Calculated properties

Within PBEsol, AgAl2Cu (space group Cm) is found to have an average distance from the Ag site to its 13 nearest neighbors of 2.833 angstrom.